Calculated properties

Compound  Space group  Case  Method  Remark  Result
NNa2Sr2  #164  -  r2SCAN+rVV10  -  net moment 0.00 μB/atom
CsCuS3Se  #198  -  r2SCAN+rVV10  -  bulk modulus 16 GPa
MgN16Sc6Ti8Zn  #25  -  DFT-r2SCAN  -  net moment 0.00 μB/atom
NaSe4Y3  #139  -  r2SCAN, with independent particles  -  film's extinction coefficient k at 248 nm 1.36; film's refractive index n at 248 nm 2.79
LiAg3Si2O6  Pca21  temperature: 300  r2SCAN+rVV10  -  lattice thermal conductivity in its best direction at 300 K by the Boltzmann equation in r2SCAN 1.46 W/(m K); mean lattice thermal conductivity with one isotope of each element at 300 K by the Boltzmann equation in r2SCAN 1.18 W/(m K); share of the heat-carrying phonons' scattering that is by four-phonon collisions at 300 K by the Boltzmann equation in r2SCAN 16.0 %; free path beyond which half of the heat is carried at 300 K by the Boltzmann equation in r2SCAN 2.6 nm; lattice thermal conductivity along a at 300 K by the Boltzmann equation in r2SCAN 1.07 W/(m K); lattice thermal conductivity along b at 300 K by the Boltzmann equation in r2SCAN 1.46 W/(m K)
Al6O12W  #148  -  DFT-r2SCAN  without LO-TO splitting  top optical phonon 900 cm-1
HgGa2Si6Se2  R-3m  -  r2SCAN+rVV10  -  volume 23.1 Å³/atom
BaNbO6RbSn  #216  temperature: 300  DFT-HSE06  -  lattice thermal conductivity along c at 300 K by the Boltzmann equation in HSE06 8.50 W/(m K)